PBEsol gives ZnCrF₆ (space group R3̄) a density of 4.000 g/cm³, a mean distance to the nearest neighbour of 1.854 Å, a lattice constant a of 4.994 Å, a lattice constant c of 13.34 Å and a mean distance from the Cr site to its 6 nearest neighbours of 1.831 Å.
PBEsol predicts that TiS₂ (space group P6₃/mmc) (at 4 GPa) has a density of 3.618 g/cm³, a mean distance to the nearest neighbour of 2.399 Å and a shortest distance from Ti to another atom of 2.399 Å. As measured, TiS2 (hexagonal, P-3m1) at ambient pressure has a density of 3.22 g/cm³.